Calculated properties

Al4Cu3Ru in P4/mmm was studied in HISS, where its density of states within about 0.2 eV of the Fermi energy equals 0.152 states/eV per atom.
Within r2SCAN+SOC, GaTaP in P4/nmm (on the lattice of TaSiP) is found to have a density of states within about 0.2 eV of the Fermi energy of 0.333 states/eV per atom.
AlGa2ZnCa in I-4m2 (+1.5% biaxial strain in the (001) plane) was studied in r2SCAN+SOC, where its density of states within about 0.2 eV of the Fermi energy equals 0.207 states/eV per atom, its strain energy equals 3.688 meV per atom and its mean biaxial stress (tension positive) equals 2.035 GPa.
Within HSE06, Ag5Sr in F-43m is found to have a density of states within about 0.2 eV of the Fermi energy of 0.404 states/eV per atom.
Within rMS-RPBEl, BiAuOSe in Cmme is found to have a density of states within about 0.2 eV of the Fermi energy of 0.029 states/eV per atom.
CoPtSi in F-43m was studied in PBEsol, where its density of states within about 0.2 eV of the Fermi energy equals 0.511 states/eV per atom, its average electron speed at the Fermi level equals 5.694 10⁵ m/s, its Hill shear modulus equals 78.71 GPa, its Young's modulus (Voigt–Reuss–Hill average) equals 211.2 GPa, its elastic stiffness coefficient c11 equals 376.2 GPa and its elastic stiffness coefficient c12 equals 145.0 GPa.
Pd2TiCa in P4/mmm was studied in LDA, where its density of states within about 0.2 eV of the Fermi energy equals 0.768 states/eV per atom.
ordered In0.25Al0.75 in Cmmm was studied in LDA, where its density of states within about 0.2 eV of the Fermi energy equals 0.419 states/eV per atom.
Within PBEsol+SOC, CrY2N in R-3m (-1.5% biaxial strain in the (0001) plane) is found to have a density of states within about 0.2 eV of the Fermi energy of 0.942 states/eV per atom, a maximum local spin moment of 3.743 Bohr magnetons and a maximum magnitude of the site-projected orbital moment of 0.024 Bohr magnetons.
InCuAgSc in F-43m was studied in r2SCAN+SOC, where its density of states within about 0.2 eV of the Fermi energy equals 0.359 states/eV per atom and its average electron speed at the Fermi level equals 6.200 10⁵ m/s.
Within HSE06, LaNiGa3 in I-4m2 is found to have a density of states within about 0.2 eV of the Fermi energy of 0.352 states/eV per atom.
Within r2SCAN+rVV10+SOC, Al2W in Cmcm (at 6 GPa) is found to have a density of states within about 0.2 eV of the Fermi energy of 0.242 states/eV per atom.
InBPAs in Pmm2 was studied in TASK, where its density of states within about 0.2 eV of the Fermi energy equals 0.185 states/eV per atom.
Within WC, Pt5Mn in Cmmm is found to have a density of states within about 0.2 eV of the Fermi energy of 1.074 states/eV per atom, a spin polarization P close to the Fermi level of 21.64 % and a maximum local spin moment of 3.769 Bohr magnetons.
LiCa2SrBa in P4/mmm was studied in r2SCAN, where its density of states within about 0.2 eV of the Fermi energy equals 1.298 states/eV per atom, its isotropically averaged Drude plasma energy equals 2.441 eV, its Drude ħω_p (ab-plane component) equals 2.287 eV, its Drude plasma energy ħω_p along the c axis equals 2.724 eV, its product of resistivity and electron mean free path, averaged over directions equals 26.68 10⁻¹⁶ Ω m² and its basal-plane resistivity scaling figure of merit (ρ0λ) equals 30.67 10⁻¹⁶ Ω m².
Al3MoY2 in R-3m was studied in optB88-vdW, where its density of states within about 0.2 eV of the Fermi energy equals 0.779 states/eV per atom.